DFT results

| formula | space group | case | method | dNN(Sn–Al) at q = +1 [Å] | Δr(Sn) from the lattice site, q = +1 [Å] | dNN(Sn–Al) at q = 0 [Å] | Δr(Sn) from the lattice site, q = 0 [Å] | dNN(Sn–Al) at q = -1 [Å] | Δr(Sn) from the lattice site, q = -1 [Å] |
|---|---|---|---|---|---|---|---|---|---|
| InAl3As4 | P-43m | Sn on As's site, an ordered alloy | hybrid DFT (HSE06) | 2.62 | 0.25 | 2.60 | 0.10 | 2.57 | 0.05 |